Calculated properties

- Ta replacing Si at the (112)[1-10] STGB in C11b WSi2, one solute per 0.82 nm² of boundary area: RPBE (remark: not checked against measurements) Rice-Wang change in work of separation per solute atom, solute at its most stable site on either fracture surface (negative if embrittling) 0.49 eV
- θ-CuAl2(001) (Al-terminated)/TiN(001) CSL interface with S in place of Al, 1 solute per 0.72 nm², 1:4 surface unit cell match, twist angle 0°, TiN strain 0.3% and 0.3%: r2SCAN (remark: this method missed its lab check; an idealized interface, with no sites tried inside the TiN) solute-induced change in the work of separation per solute atom in the Rice-Wang model, solute on the TiN side after fracture (negative = embrittling) -0.27 eV, change in ideal work of separation per unit area on solute segregation, solute remaining on the TiN surface -0.06 J/m²